DFT results

According to r2SCAN with HSE06's shift, amorphous Se35As33Ge32 (remark: a learned potential made the glass; this method failed a lab check: Tauc gap, between like materials) has a computed Tauc gap of 0.935 eV.
At the r2SCAN with HSE06's shift level, amorphous Hf47Zr27Mg16La10 oxide (remark: a learned potential made the glass) shows a computed Tauc gap of 5.343 eV and a refractive index at 633 nm of 2.059.
According to r2SCAN with HSE06's shift, amorphous Al71Mg29 oxide (remark: a learned potential made the glass) has a computed Tauc gap of 5.047 eV and a refractive index at 633 nm of 1.665.
At the r2SCAN with HSE06's shift level, amorphous Al2O3-ZrO2 (43.9 mol% Al2O3, balance ZrO2) (remark: a learned potential made the glass) shows a computed Tauc gap of 5.426 eV and a refractive index at 633 nm of 1.913.
According to r2SCAN with HSE06's shift, amorphous Ta2O5-doped ZrO2 (3.6 mol% Ta2O5) (remark: a learned potential made the glass) has a computed Tauc gap of 5.010 eV and a refractive index at 633 nm of 2.205.
According to r2SCAN with HSE06's shift, amorphous Te67Ge26Si7 (remark: a learned potential made the glass; this method failed a lab check: Tauc gap, between like materials) has a computed Tauc gap of 0.621 eV.
According to r2SCAN with HSE06's shift, amorphous Hf0.76Sr0.24O1.37N0.26 (remark: a learned potential made the glass) has a computed Tauc gap of 4.064 eV and a refractive index at 633 nm of 2.115.
At the r2SCAN with HSE06's shift level, amorphous Si89B11 oxynitride with 87% N (remark: a learned potential made the glass) shows a computed Tauc gap of 4.606 eV and a refractive index at 633 nm of 1.943.
At the r2SCAN with HSE06's shift level, amorphous Si86Y14 oxide (remark: a learned potential made the glass) shows a computed Tauc gap of 6.652 eV and a refractive index at 633 nm of 1.543.
According to r2SCAN with HSE06's shift, amorphous Al0.74Y0.16B0.1O0.61N0.59 (remark: a learned potential made the glass) has a computed Tauc gap of 4.285 eV and a refractive index at 633 nm of 1.947.
According to r2SCAN with HSE06's shift, amorphous Al2O3/La2O3-doped HfO2 (8.4 mol% Al2O3 and 3.4 mol% La2O3) (remark: a learned potential made the glass) has a computed Tauc gap of 5.559 eV and a refractive index at 633 nm of 2.039.
According to r2SCAN with HSE06's shift, amorphous Nb2O5-TiO2 (47.3 mol% TiO2, balance Nb2O5) (remark: a learned potential made the glass) has a computed Tauc gap of 4.119 eV and a refractive index at 633 nm of 2.241.
According to r2SCAN with HSE06's shift, amorphous Se47S22Ge20Ag11 (remark: a learned potential made the glass; this method failed a lab check: Tauc gap, between like materials) has a computed Tauc gap of 1.318 eV.
According to r2SCAN with HSE06's shift, amorphous Al2O3-doped ZrO2 (3.6 mol% Al2O3) (remark: a learned potential made the glass) has a computed Tauc gap of 5.047 eV and a refractive index at 633 nm of 2.179.
At the r2SCAN with HSE06's shift level, amorphous Si0.63Ca0.37O0.88N0.5 (remark: a learned potential made the glass) shows a computed Tauc gap of 5.128 eV and a refractive index at 633 nm of 1.765.
According to r2SCAN with HSE06's shift, amorphous Hf0.92Zr0.08O2 (remark: a learned potential made the glass) has a computed Tauc gap of 5.377 eV and a refractive index at 633 nm of 2.109.
According to r2SCAN with HSE06's shift, amorphous Y2O3/P2O5-doped SiO2 (10.7 mol% Y2O3 and 8.3 mol% P2O5) (remark: a learned potential made the glass) has a computed Tauc gap of 6.823 eV and a refractive index at 633 nm of 1.584.
At the r2SCAN with HSE06's shift level, amorphous Al60La40 oxynitride with 44% N (remark: a learned potential made the glass) shows a computed Tauc gap of 3.833 eV and a refractive index at 633 nm of 2.104.
At the r2SCAN with HSE06's shift level, amorphous Ta2O5/Nb2O5-doped ZrO2 (20.5 mol% Ta2O5 and 3.7 mol% Nb2O5) (remark: a learned potential made the glass) shows a computed Tauc gap of 4.676 eV and a refractive index at 633 nm of 2.175.
At the r2SCAN with HSE06's shift level, amorphous HfO2-Ta2O5-SiO2 (25.1 mol% SiO2 and 14.3 mol% Ta2O5, balance HfO2) (remark: a learned potential made the glass) shows a computed Tauc gap of 5.150 eV and a refractive index at 633 nm of 1.963.
According to r2SCAN with HSE06's shift, amorphous Te68Si25Sb7 (remark: a learned potential made the glass; this method failed a lab check: Tauc gap, between like materials) has a computed Tauc gap of 1.008 eV.
According to r2SCAN with HSE06's shift, amorphous Ta2O5-Ga2O3-GeO2 (26.1 mol% GeO2 and 14.8 mol% Ga2O3, balance Ta2O5) (remark: a learned potential made the glass) has a computed Tauc gap of 4.730 eV and a refractive index at 633 nm of 1.994.
At the r2SCAN with HSE06's shift level, amorphous Ge34Se31As26Te9 (remark: a learned potential made the glass; this method failed a lab check: Tauc gap, between like materials) shows a computed Tauc gap of 0.880 eV.
At the r2SCAN with HSE06's shift level, amorphous Si62Al31Ge7 oxide (remark: a learned potential made the glass) shows a computed Tauc gap of 5.502 eV and a refractive index at 633 nm of 1.531.
At the r2SCAN with HSE06's shift level, amorphous Al61Ba34Si5 oxynitride with 49% N (remark: a learned potential made the glass) shows a computed Tauc gap of 3.362 eV and a refractive index at 633 nm of 1.953.
According to r2SCAN with HSE06's shift, amorphous Se65Si35 (remark: a learned potential made the glass; this method failed a lab check: Tauc gap, between like materials) has a computed Tauc gap of 2.618 eV.
According to r2SCAN with HSE06's shift, amorphous La2O3-Sc2O3 (32 mol% Sc2O3, balance La2O3) (remark: a learned potential made the glass) has a computed Tauc gap of 5.117 eV and a refractive index at 633 nm of 2.082.
At the r2SCAN with HSE06's shift level, amorphous Te72Ge16In12 (remark: a learned potential made the glass; this method failed a lab check: Tauc gap, between like materials) shows a computed Tauc gap of 0.638 eV.
At the r2SCAN with HSE06's shift level, amorphous Ge24Ga12Se64 (remark: a learned potential made the glass; this method failed a lab check: Tauc gap, between like materials) shows a computed Tauc gap of 1.440 eV.
At the r2SCAN with HSE06's shift level, amorphous Te35As31Sb22Ge12 (remark: a learned potential made the glass; this method failed a lab check: Tauc gap, between like materials) shows a computed Tauc gap of 0.544 eV.
According to r2SCAN with HSE06's shift, amorphous Hf65Mg35 oxide (remark: a learned potential made the glass) has a computed Tauc gap of 5.566 eV and a refractive index at 633 nm of 1.967.
According to r2SCAN with HSE06's shift, amorphous Al63Si37 oxynitride with 22% N (remark: a learned potential made the glass) has a computed Tauc gap of 5.315 eV and a refractive index at 633 nm of 1.699.